At the DFT-r2SCAN level, RhRu2O6 (C2/m) shows a net magnetization of 0.00 μB per atom.
According to DFT-r2SCAN, Fe2PdAg (P4/nmm) (remark: the magnetic order is undecided) has a net magnetization of 0.00 μB per atom.